Relaxed structures from a DFT study of S on C's site next to Si on C's site in C (Fd-3m)

They can include metastable forms, forms that only their symmetry keeps from distorting, and reference structures, such as a clean host or a free molecule. Many lattices were held, and may come from another functional. Learned potentials proposed many of the starting structures, and made any amorphous part.

A supercell with the defect (214 C, 1 S and 1 Si atoms, charge -1, net moment 1 μB), relaxed in HSE06:
216
Lattice="0 0 10.6793 0 -10.6793 0 10.6793 0 0" pbc="T T T"
C 4.015 -10.223 0.448
C 2.297 -8.384 0.444
C 0.456 -6.658 0.449
C 4.021 -6.654 0.447
C 2.225 -4.887 0.445
C 5.764 -4.911 0.448
C 9.333 -4.905 0.449
C 7.494 -3.187 0.444
C 0.419 -3.123 0.44
C 3.997 -3.115 0.445
C 2.233 -1.309 0.439
C 5.768 -1.346 0.45
C 7.518 -10.242 0.484
C 5.779 -8.449 0.454
C 9.352 -8.407 0.484
C 7.559 -6.669 0.454
C 0.695 -9.978 0.556
C 9.088 -1.585 0.556
C 3.151 -9.314 1.345
C 4.901 -7.554 1.343
C 1.361 -7.53 1.344
C 3.119 -5.772 1.338
C 6.664 -5.791 1.343
C 10.234 -5.78 1.341
C 1.325 -3.998 1.331
C 4.882 -4.009 1.338
C 8.424 -4.041 1.346
C 6.64 -2.251 1.344
C 3.108 -2.215 1.331
C 4.89 -0.445 1.341
C 6.65 -9.351 1.362
C 10.295 -9.27 1.368
C 8.461 -7.54 1.362
C 10.158 -2.31 1.374
C 8.38 -0.505 1.368
C 1.421 -0.369 1.374
C 9.362 -10.251 2.198
C 5.77 -10.236 2.244
C 7.567 -8.457 2.234
C 4.023 -8.439 2.234
C 2.236 -6.654 2.231
C 5.786 -6.676 2.231
C 9.346 -6.66 2.244
C 0.442 -4.892 2.228
C 4 -4.89 2.227
C 7.549 -4.913 2.235
C 2.215 -3.105 2.217
C 5.764 -3.126 2.231
C 0.422 -1.312 2.194
C 4.002 -1.332 2.229
C 2.281 -10.205 2.262
C 0.467 -8.403 2.26
C 9.315 -3.171 2.262
C 7.513 -1.357 2.26
C 8.461 -9.351 3.107
C 1.354 -9.323 3.128
C 4.898 -9.341 3.127
C 3.123 -7.553 3.119
C 6.677 -7.568 3.122
C 10.245 -7.541 3.135
C 1.338 -5.775 3.118
C 4.893 -5.783 3.117
C 8.451 -5.788 3.127
C 3.108 -3.998 3.112
C 6.663 -4.013 3.119
C 10.223 -4.026 3.132
C 1.326 -2.216 3.098
C 4.885 -2.228 3.118
C 8.433 -2.244 3.129
C 6.651 -0.456 3.135
C 3.137 -0.433 3.132
C 10.233 -0.443 3.101
C 0.45 -10.23 3.996
C 4.017 -10.231 4.016
C 7.566 -10.241 4.003
C 5.791 -8.456 4.011
C 9.351 -8.456 4.003
C 2.237 -8.442 4.012
C 0.45 -6.662 4.014
C 4.009 -6.67 4.008
C 7.566 -6.682 4.011
C 2.224 -4.887 4.003
C 5.78 -4.899 4.009
C 9.341 -4.907 4.016
C 0.44 -3.113 3.997
C 3.997 -3.114 4.003
C 7.552 -3.127 4.013
C 2.224 -1.33 3.997
C 5.772 -1.34 4.015
C 9.341 -1.34 3.996
C 3.129 -9.34 4.893
C 6.681 -9.349 4.896
C 10.241 -9.345 4.889
C 1.344 -7.556 4.896
C 4.901 -7.564 4.897
C 8.459 -7.571 4.896
C 3.117 -5.78 4.894
C 6.674 -5.791 4.897
C 10.236 -5.784 4.898
C 1.333 -4 4.888
C 4.89 -4.007 4.894
C 8.45 -4.019 4.894
C 3.11 -2.223 4.888
C 6.666 -2.234 4.896
C 10.232 -2.228 4.885
C 8.455 -0.452 4.889
C 1.339 -0.443 4.885
C 4.895 -0.447 4.898
C 2.243 -10.231 5.768
C 5.783 -10.24 5.778
C 9.35 -10.24 5.779
C 0.456 -8.451 5.776
C 4.014 -8.452 5.785
C 7.572 -8.462 5.788
C 2.231 -6.669 5.784
C 5.789 -6.679 5.788
C 9.35 -6.673 5.778
C 0.446 -4.897 5.776
C 4.004 -4.894 5.784
C 7.562 -4.904 5.785
C 2.224 -3.113 5.777
C 5.78 -3.121 5.785
C 9.342 -3.133 5.768
C 0.448 -1.337 5.774
C 4.007 -1.335 5.776
C 7.561 -1.346 5.776
C 1.366 -9.344 6.649
C 8.454 -2.256 6.649
C 8.465 -9.355 6.675
C 4.903 -9.345 6.672
C 3.126 -7.559 6.671
C 6.682 -7.572 6.677
C 10.242 -7.548 6.657
C 1.341 -5.778 6.668
C 4.897 -5.787 6.673
C 8.455 -5.793 6.672
C 3.113 -4.003 6.67
C 6.669 -4.016 6.671
C 10.235 -4.021 6.658
C 1.337 -2.227 6.664
C 4.888 -2.231 6.668
C 6.658 -0.452 6.658
C 3.132 -0.445 6.658
C 10.239 -0.45 6.665
C 7.542 -10.26 7.545
C 0.491 -10.226 7.528
C 9.37 -8.431 7.544
C 0.441 -3.139 7.543
C 9.336 -1.381 7.529
C 2.25 -1.331 7.543
C 4.015 -10.233 7.557
C 5.791 -8.457 7.566
C 2.244 -8.446 7.557
C 0.456 -6.662 7.557
C 4.011 -6.672 7.563
C 7.567 -6.681 7.566
C 2.229 -4.893 7.559
C 5.782 -4.901 7.563
C 9.343 -4.905 7.557
C 4.003 -3.118 7.56
C 7.556 -3.134 7.558
C 5.772 -1.346 7.557
C 3.134 -9.337 8.447
C 10.368 -9.249 8.367
C 1.371 -7.527 8.449
C 10.238 -5.784 8.45
C 1.338 -4.011 8.449
C 8.447 -4.024 8.447
C 6.637 -2.261 8.449
C 10.242 -2.258 8.428
C 3.122 -2.228 8.449
C 8.359 -0.579 8.368
C 1.368 -0.452 8.427
C 6.672 -9.35 8.462
C 4.902 -7.561 8.453
C 8.459 -7.562 8.462
C 3.125 -5.774 8.451
C 6.671 -5.792 8.454
C 4.884 -4.014 8.451
C 4.894 -0.448 8.45
C 0.576 -1.466 9.195
C 2.254 -10.215 9.341
C 5.78 -10.239 9.346
C 0.509 -8.396 9.335
C 4.02 -8.443 9.344
C 5.774 -6.664 9.349
C 9.349 -6.67 9.346
C 2.25 -6.648 9.342
C 0.445 -4.896 9.341
C 4.006 -4.896 9.345
C 7.553 -4.91 9.344
C 2.245 -3.135 9.345
C 5.759 -3.139 9.342
C 9.325 -3.144 9.341
C 7.506 -1.399 9.336
C 4.006 -1.334 9.341
Si 9.331 -10.22 9.359
C 7.528 -8.418 9.37
C 4.9 -9.339 10.237
C 1.44 -9.243 10.235
C 3.156 -7.523 10.237
C 6.65 -7.54 10.239
C 10.248 -7.544 10.236
C 1.342 -5.773 10.233
C 4.89 -5.78 10.237
C 8.449 -5.79 10.237
C 3.122 -4.012 10.232
C 6.633 -4.046 10.237
C 10.222 -4.016 10.231
C 8.354 -2.33 10.235
C 1.356 -2.246 10.212
C 4.883 -2.232 10.234
C 6.655 -0.459 10.236
C 3.126 -0.433 10.231
C 8.343 -9.233 10.357
S 10.33 -0.54 10.671
